Simulation summary

Formula  Symmetry  Method  Remark  Result
Ti₂AgAl  P4/mmm  DFT (r2SCAN)  -  magnetisation 0.37 T; spin polarisation at Fermi level 28 %
RbBa₂TeO₆  P2₁/c  DFT (r2SCAN)  -  states at Fermi level with spin-orbit coupling 0.29 per eV per atom
Hf₃AuC₂  P6₃/mmc  DFT (r2SCAN)  -  reflectance (450 nm) 37 %; reflectance (550 nm) 52 %; reflectance (633 nm) 55 %; reflectance (650 nm) 54 %
CuInF₆  C2/m  r2SCAN+rVV10  -  quadrupole coupling size (In) 167 MHz; highest NQR line (In) 26.3 MHz
tetragonal LaSeF  -  r2SCAN shifted to the HSE06 gap  -  refractive index at 589 nm (across c) 2.67; refractive index at 589 nm (along c) 2.44
NbPCl₁₀  P-1  r2SCAN+rVV10  -  field gradient Vzz (P) 0.32 ×10²¹ V/m²; field gradient's asymmetry (P) 0.59
HoMn₂Si₂  I4/mmm  DFT (r2SCAN)  -  mean Bader basin volume (Ho) 15.3 Å³; mean Bader basin volume (Mn) 13.0 Å³; mean Bader basin volume (Si) 18.3 Å³
Zn₂InGa  Cmcm  DFT (r2SCAN)  -  nearest neighbours (Zn–Ga) 2.56 Å; nearest neighbours (In–Ga) 2.99 Å
SrTiPt2Al  I-4m2  DFT (r2SCAN)  -  absorption of a small sphere in water (400 to 700 nm) 17 μm²/μm³; absorption of a small sphere in water (700 to 1350 nm) 6.3 μm²/μm³
Sc₄PdPt₅  C2/m  DFT (r2SCAN)  metallic, and in good metals electrons carry most of the heat  bulk over shear modulus 3.34; longitudinal sound speed 4.15 km/s; transverse sound speed 1.92 km/s; mean sound speed 2.16 km/s; Debye temperature 247 K; minimum lattice thermal conductivity 0.65 W/(m K)
ZrNbHgC  P-3m1  DFT (r2SCAN)  -  states at the Fermi level 0.36 per eV per atom
SrMg₄Au  Pmma  DFT (r2SCAN)  -  energy of formation -0.3 eV per atom
Ca2CuPo4O10Cl2  P-1  r2SCAN+U  -  volume 17 Å³ per atom
La₂Au₃Zn₄In  P-4m2  DFT (r2SCAN)  -  interband ε2 (0.5 eV) 87; interband ε2 (0.75 eV) 46; interband ε2 (1 eV) 35; interband ε2 (1.25 eV) 22; interband ε2 (1.5 eV) 19; interband ε2 (2 eV) 13
Ag₃Mo₃O₉(AsO₄)  P-1  DFT (r2SCAN)  -  hole mass (at 11° from [011]) 7.9 m_e; hole mass (at 4° from [01−1]) 25 m_e
MnCo2Al4  R-3m  DFT (r2SCAN)  -  quadrupole coupling size (Co) 10.8 MHz; highest NQR line (Co) 2.31 MHz
MnTaVO6  P-31c  r2SCAN+U  -  energy of formation -2.6 eV per atom
Cu₁₅AuAl₄  P4/mmm  DFT (r2SCAN)  -  resistivity times mean free path along worst axis 9.46 ×10⁻¹⁶ Ω m²
MnNi₆Ir  P4/mmm  DFT (r2SCAN)  -  plasma frequency 5.48 eV; rms Fermi velocity 3.72 ×10⁵ m/s; resistivity times mean free path 8.86 ×10⁻¹⁶ Ω m²; lowest plasma frequency 5.47 eV; highest plasma frequency 5.48 eV; resistivity times mean free path along best axis 8.31 ×10⁻¹⁶ Ω m²
ScZrCS  P-3m1  DFT (r2SCAN)  -  band centre from the Fermi level (filled shells, S 3p) -4.72 eV
MoAlSi  Fdd2  DFT (r2SCAN)  -  mean interband ε2 from 800 to 2500 nm 6.6
Li₂AgBr₂Cl  Cmc2₁  r2SCAN+rVV10 shifted to the HSE06 gap  -  onset of direct absorption at 1 per μm 4.64 eV; computed onset above band gap 0.04 eV; onset of direct absorption at 10 per μm 5.67 eV; direct absorption at 589 nm 0.00 per μm; efficiency of an ideal solar cell 0.5 μm thick by direct absorption 0.0 %
Sr₂Mn₃O₈  C2/m  r2SCAN+U  -  mean Bader basin volume (Sr) 17.2 Å³; mean Bader basin volume (Mn) 6.9 Å³; mean Bader basin volume (O) 13.5 Å³
YBiO₂Br₂  P4mm  hybrid DFT (HSE06)  -  computed least direct gap 3.79 eV; computed band gap with spin-orbit coupling 3.00 eV; computed least direct gap with spin-orbit coupling 3.31 eV